Calculated properties

GGA-PBEsol predicts that the (010) Co2AgCu surface (#8) (3.9 Å thick) has a calculated electronic band gap of 0.00 eV. PBEsol0 gives neutral Va_Sc (site 1 of 3) in Sc3Ga2AlN6 (#8) (36-atom host supercell) a calculated energy gap between occupied and unoccupied states of 1.399 eV, a total spin moment ms of the cell of 3 μB and a largest single-site spin moment (m_max) of 0.637 μB. r2SCAN meta-GGA gives the (010) surface of Ga3Al2P4As (Cm) (3.9 Å film) an electron affinity of 3.70 eV. SevenNet-l3i5 (machine-learned potential) predicts that neutral Va_Se (next to 3 Ti) in a sheet of Ti3SnSe8 (vs. pure elements, 36 atoms/cell) has a formation energy of 0.62 eV.